Simulation summary

r²SCAN gives an α-In2Se3-type single layer of AlGaSe2Te whose five atomic planes run Se, Al, Te, Ga, Se from the bottom up (AbCaB (6-fold/6-fold, centred middle anion) vs. polar phase with 4-fold metal at bottom, variable cell) (remark: not checked against measurements; the gap closes away from the polar form, so it's sensitive to the k-mesh; the polar form is unstable) an energy difference ΔE with respect to the polar phase of -50.56 meV per 5-atom cell.
r2SCAN on r2SCAN+rVV10 geometries predicts that a C atom (bonded to O and Co, and to O of the surface) of intact adsorbed dicobalt hexacarbonyl tert-butylacetylene on bare α-Al2O3 (0001) substrate (surface concentration Γ = 0.73 nm⁻²) (remark: a bond of the surface opens) has an initial-state Bader charge of C (no core hole) of 1.34 e.
r2SCAN+rVV10 predicts that the band of the Si-O stretch of OH bonded to Si (3 modes per cell) at the reacting site before the step O-H* + SiMe3Cl → O-SiMe3* + HCl on a-SiO2 (4.1 OH/nm²) (in-plane cell area of 1.5 nm²) (remark: not checked against measurements; one small patch, and a learned potential made the glass) has a per-cell infrared absorption intensity for light polarized normal to the surface of 240 km/mol.
DLPNO-CCSD(T)/CBS//B3LYP-D4 plus ωB97M-V/SMD solvation gives the aqueous cleavage of the Si-C bond of Si(OH)2-CH2 in the ring Si(OH)2CH2(SiH2CH2) (a cluster model of SiC or SiCO) by water (+3 explicit H2O, pure H2O, associative, not the lowest path found) (remark: this method missed its lab check) a ΔG‡(25 °C, largest rise from reactants or any earlier minimum) of 134.8 kJ mol⁻¹.
RPBE predicts that a cluster of 4 Ti atoms on bare CoSi2(111) ending in Si-Co-Si (without surface reaction) (remark: the same calculation in r2SCAN+rVV10 missed its lab check; the flat form isn't level) has an energy of the non-flat (heaped or upright) geometry referenced to the flat-lying geometry of 3.95 eV.
r2SCAN+rVV10 predicts that SiMe4 adsorbed on bare Al(111) (adsorbed without dissociation, 0.91/nm²) has an E_def(surface) of 0.00 eV, a distortion energy of the adsorbate, E_dist,ads of 0.00 eV, an interaction energy between the distorted adsorbate and distorted surface of -0.32 eV and a nonlocal dispersion contribution to the adsorption energy of -0.23 eV.
r²SCAN predicts that vacancy-mediated migration of Cd in Al3Sc (Pm-3m, cubic) (replacing aluminum, with an aluminum-site vacancy as its partner) (remark: not checked against measurements) has a binding energy of the solute–vacancy pair (positive values mean binding) of 0.03 eV.
HSE06 ΔSCF predicts that an O atom (bonded to 2 Si at 1.55 to 1.70 Å with an angle of 173°; 3.2 Å from the defect's centre; 5.7 Å into the amorphous SiO2 from the interface) at interstitial H (charge -1; 5.1 Å into the amorphous SiO2 from the interface) in a stack of SiO2 on Si(001) under 1.5% biaxial compression (remark: atoms' shifts narrowly missed their lab check; one small model of the interface) has an O 1s core-level shift (CLS) referenced to the same atom in the defect-free cell of -2.37 eV.
PBEsol on HSE06 geometries gives the Pd_Hf defect in monoclinic HfO2 (charge -3, spin 1/2, about C1 symmetry, nucleus: Pd with 4 O at 2.09 to 2.26 Å, part of the defect and with the most spin) a local spin population from Voronoi analysis of 0.674 electrons.
r2SCAN on r2SCAN+rVV10 geometries predicts that a surface N atom (bonded to 2 H and 2 Si; donating 2 H bonds to O; 1.3 Å below the adsorbate-free surface's top heavy atom) beside intact adsorbed AlCl3 on β-Si3N4 (0001) with surface densities of 6.0 nm⁻² for OH and 6.0 nm⁻² for NH (surface concentration Γ = 0.67 nm⁻²) (remark: the surface is metastable, as it has a lower form; a bond of the surface opens) has an initial-state Bader charge of N (no core hole) of -1.80 e and a net Bader charge of the core-ionized nitrogen atom, core-hole charge included of -1.57 e.
r2SCAN ΔSCF on r2SCAN+rVV10 geometries gives a surface Ta atom (bonded to 10 Ta, and to 2 F of the adsorbate; 0.1 Å above the adsorbate-free surface's top heavy atom; one of 3 alike) beside reacted SF6 (split into FS (on Ta) and 5 × F (on Ta)) on pristine tantalum (110) substrate (surface concentration Γ = 0.81 nm⁻²) (remark: its lab check passed, but had no case like this; other products may be lower) a binding energy of the Ta 4f7/2 photoemission line (zero at the Fermi level, calibrated using one measured line) of 22.38 eV, a Ta 4f7/2 BE shift from the substrate signal of 0.81 eV, a ΔBE_initial(Ta 4f7/2) vs. substrate peak of 0.92 eV and a relaxation contribution to the Ta 4f7/2 chemical shift with respect to the substrate peak of -0.11 eV.
PBEsol on r2SCAN+rVV10 geometries predicts that a freestanding (001)-oriented Hf0.5Zr0.5O2 thin film 6 cation layers thick, cut from the ferroelectric orthorhombic Pca2_1 phase (polar axis c, Hf and Zr in alternating planes, 1×2 cell, with 2 OH⁻ on the positive face and 2 H⁺ on the negative face, doped with 2 Nd for Hf and 1 O vacancy per 53 Å² cell, dopants in the middle layers) (remark: not checked against measurements; the doped film is only metastable; includes a rearrangement of a face; sensitive to the arrangement of H; its sign can depend on which middle layer the dopants took) has a change in E_vac(positive polar face) − E_vac(negative polar face) due to doping of -1.11 eV.
r²SCAN predicts that an O atom (bonded to 2 Ga and 2 Zn; 3.06 Å from the defect) at an O vacancy holding two H (charge +2; as one H on metal and a hydroxyl; the missing O was bonded to 4 Zn; nearest metals Zn at 1.8 Å, Zn at 1.9 Å, Zn at 2.1 Å, Zn at 2.4 Å and Zn at 3.4 Å) in amorphous oxide of Ga and Zn in the atomic ratio 1:2 (remark: not checked against measurements; a learned potential made the glass; without the cell's charged background, about 0.2 eV higher per unit of positive charge; with the core hole its sign may differ) has an initial-state ΔBE(O 1s) vs. the O mean in the defect-free film of 0.09 eV and a ΔE_B(O 1s, initial state) with respect to the same site in the defect-free cell of 0.07 eV.
r2SCAN+rVV10 predicts that a free-standing (010) film of 4 cation layers cut from polar orthorhombic (Pca21) Hf0.5Zr0.5O2 (polar axis c, Hf and Zr in alternate planes, with 2 H2O taken up on each face per 27 Å² cell) (remark: not checked against measurements; the bare film is only metastable; sensitive to the arrangement of H) has an ionisation energy change ΔIE from the bare film (bulk band-edge reference, two-face average) of -0.49 eV.
r²SCAN gives an O atom (bonded to 2 In and 1 Ga; 3.93 Å from the defect) at an O vacancy (charge 0; the missing O was bonded to 2 In and 1 Ga; nearest metals In at 1.3 Å, In at 1.9 Å, Ga at 2.6 Å, Zn at 3.1 Å and In at 3.9 Å) in amorphous InGaZnO_x (In/Ga/Zn molar ratio 4/1/1) (remark: such values missed their lab check; a learned potential made the glass; the sign means little, as η is near 1) a nuclear quadrupole coupling constant C_Q of ¹⁷O of 3.15 MHz and an electric-field-gradient (EFG) asymmetry η of 0.97.
HSE gives a germanium vacancy close to the Ge(001)/GeO2 interface (7.9 Å past interface 1 into germanium, position bonded to 4 Ge, electron chemical potential at the Ge VBM, atomic chemical potential from Ge) (remark: one site in one model; not converged with the cell's size; not checked against measurements) a formation energy of the +1 charge state of 3.45 eV, a formation energy of the -1 charge state of 3.14 eV, a formation energy of the -2 charge state of 3.31 eV and a formation energy of the -3 charge state of 4.00 eV.
TASK predicts that an O vacancy near the interface of Hf0.5Zr0.5O2/SiO2 on Si(001) (0.1 Å into the amorphous Hf0.5Zr0.5O2 from interface 2, the first interface of SiO2 with Hf0.5Zr0.5O2, at a site bonded to 1 Si + 2 Zr) (remark: one site in one model; shallow levels aren't counted; the defect moves or rebonds away from this site; includes a wider rearrangement of the stack; a lower state of another sort isn't counted; a lower structure may be missing) has a q(E_F = E_VBM), Si of 2 e and an equilibrium charge state at E_F = E_C in Si of 0.00 e.
r2SCAN+rVV10 gives the reaction Si-H* + B(OEt)3 → Si-B(OEt)2* + EtOH (ligand exchange on a hydrogen-ended surface) on H-saturated Si(100)-2×1 (two H per dimer, one on each Si) (in-plane supercell area of 1.18 nm²) (remark: not checked against measurements) a binding energy of the reactant to the surface (negative if bound) of -0.53 eV, an E_rxn (non-interacting reactants to non-interacting products) of 1.10 eV, a reaction energy ΔE at the best site sampled, with reactants and products at infinite separation of 1.00 eV, a pre-desorption reaction energy E_rxn (vs. separated reactants) of 0.73 eV and a desorption energy of the gas-phase product of 0.37 eV.
a mean-field microkinetic model on rev-vdW-DF2 (worse than guessing on published processes) predicts that thermal (non-plasma) ALD of TiSi2 on the Si/Ti-terminated C54-TiSi2(131) surface (lattice axes a < b < c), TiF4 first, then SiH4, then H2 (doses: 10 Pa for 2 s then 100 Pa for 10 s then 100 Pa for 10 s, with 5 s purges) (remark: this model missed its lab check; some by-products' volatility is assumed; saturation is unsure, as dense layers rebuild the surface; by-products leave only because the model's crowding weakens their binding) has an ALD window lower temperature limit, 50–400 °C scan of 400 °C and an upper temperature limit of the ALD window (scanned from 50 to 400 °C) of 400 °C.
RPBE on r2SCAN geometries gives Pt migration by the vacancy mechanism in Pd2Si (P-62m) (on Pd's site, paired with a vacancy of Pd) (remark: not checked against measurements) a binding energy of the solute–vacancy pair (positive values mean binding) of 0.08 eV.
HSE predicts that the Fe_Ga–Li_Ga complex in wurtzite GaN (charge -2, spin 5/2, about Cs symmetry, nucleus: Ga with 4 N at 1.93 to 1.96 Å, 3.18 Å from the atom with the most spin, mean of 2 alike) (remark: the isotropic part lacks core polarization) has an A_iso(⁶⁹Ga) of 6.49 MHz and a ⁶⁹Ga anisotropic hyperfine parameter b (A∥ = a + 2b) of 0.79 MHz.
r²SCAN predicts that amorphous indium gallium oxide (1:5 In:Ga) with one O replaced by F (remark: a learned potential made the glass; not checked against measurements) has a site-to-site standard deviation of the oxygen vacancy filling energy (from ½F2, charge +2 → +1, E_F at the conduction band minimum) of 0.74 eV.
ωB97M-V/SMD//B3LYP-D4 predicts that H3O⁺-assisted cleavage of the Si–O bond by H3PO4 in water for the Si(OSiH3)F2-OSiH3 cluster model of SiO2 (associative mechanism, 3 additional explicit waters, preformed etchant complex at 1 mol/L) (remark: this method missed its lab check) has an electronic energy of TS3 (Si-O bond cleavage) relative to the separated reactants of -8.7 kJ mol⁻¹ and an electronic energy change from the isolated reactants to the product complex of -22.1 kJ mol⁻¹.
rev-vdW-DF2//r2SCAN+rVV10 predicts that bare SrO-terminated tetragonal SrTiO3(001) after adsorption of 14.9 HCl per nm² (surface area of 1.21 nm² per cell) (remark: a lower structure may exist; a rebuilt layer, which a real surface needn't reach) has a change in vacuum level on surface modification, aligned to the potential in the slab interior of 4.04 eV.
DD-PBE0 on HSE06 geometries predicts that the Mg_Si defect in zinc-blende SiC (3C polytype, charge 0, spin 1, about C3v symmetry, nucleus: Si with 4 C at 1.84 to 1.89 Å, 1.84 Å from the atom with the most spin, mean of 3 alike) has a local spin population from Voronoi analysis of 0.000 electrons.
r2SCAN+rVV10 + spin-orbit coupling gives Mo-site Pb in free-standing 2H-MoS2 single layer (remark: such values missed their lab check) a double acceptor level (-1/-2) above E_v of 1.85 eV, a double acceptor level (-1/-2) below E_c of -0.12 eV and a (-1/-2) charge transition level relative to the vacuum level of -4.27 eV.
GGA-PBEsol predicts that a-W30Si45N25 (melt-and-quench method) (remark: not fully relaxed; a learned potential made the glass) has a min. N–N NN distance of 2.38 Å, a minimum N–W interatomic distance of 1.83 Å, a minimum N–Si interatomic distance of 1.68 Å, a min. W–W NN distance of 2.53 Å, a minimum W–Si interatomic distance of 2.35 Å and a min. Si–Si NN distance of 2.26 Å.
rev-vdW-DF2 predicts that CHCH(CH)O adsorbed on Rh(100) has a net atoms-in-molecules (AIM) charge of the adsorbate of -0.75 e, a ΔΦ_ads at an area of 1.16 nm² per adsorbate of -0.40 eV and an upper end of the adsorbate's harmonic vibrational spectrum of 2997 cm⁻¹.
LAK on r2SCAN geometries gives a Ga atom (bonded to 5 O at 1.87 to 2.06 Å) in amorphous In-Ga-Zn oxide (In:Ga:Zn = 2:1:3) (defect-free, quenched sample 6) (remark: such values missed their lab check; a learned potential made the glass) a ⁷¹Ga C_Q of -12.7 MHz.
LAK on r2SCAN geometries gives a Zn atom (bonded to 4 O; 3.99 Å from the defect) at interstitial H (charge -1; as H on metal; nearest metals Zn at 1.6 Å, Zn at 1.9 Å, In at 2.0 Å, Zn at 2.2 Å and In at 3.4 Å) in amorphous InGaZnO_x (In/Ga/Zn molar ratio 5/1/6) (remark: such values missed their lab check; a learned potential made the glass; usually not the lowest form at this charge) a ⁶⁷Zn C_Q of -20.8 MHz.
rev-vdW-DF2 predicts that the reaction SiHCl3* → SiHCl2* + Cl* on Co/Si-terminated CoSi(100) precovered with 13.7 Si per nm² (1.17 nm² cell) (remark: the saddle is mainly another motion than the bond's breaking) has a Si-Cl separation at the saddle point for the dissociating bond of 2.18 Å, an abs(ν_imag) at the TS, rigid slab of 28 cm⁻¹, a total net Bader charge of the adsorbed species in the TS geometry of -0.46 e and a ZPE correction to the forward barrier of -0.02 eV.
r²SCAN predicts that the B_Al–Ge_Al complex in wurtzite AlN (net charge +1 e) (remark: such values missed their lab check, which had only other elements) has a ΔE_B(Al 2p) relative to the perfect crystal (initial state, mean of 2 atoms 2.6 Å from the defect centre) of 0.63 eV, an Al 2p E_B(defective) − E_B(pristine) in the initial-state picture for an atom 3.8 Å from the defect centre of 0.44 eV, a ΔE_B(Al 2p) relative to the perfect crystal (initial state, mean of 2 atoms 4.0 Å from the defect centre) of 0.44 eV and a ΔE_B(Al 2p) relative to the perfect crystal (initial state, mean of 2 atoms 4.3 Å from the defect centre) of 0.40 eV.